Computed values

ZnNi$_2$Ti [Fm-3m]
functional: r²SCAN
shear modulus G: 60 GPa
Young modulus: 162 GPa